compound, symmetry, theory, remark, ΔE relative to the Cm ordered structure (71% unlike pairs) [meV/atom]
InHgAgTe3, Cc, TM, doubtful: it includes the strain energy of another functional's geometry, -1.589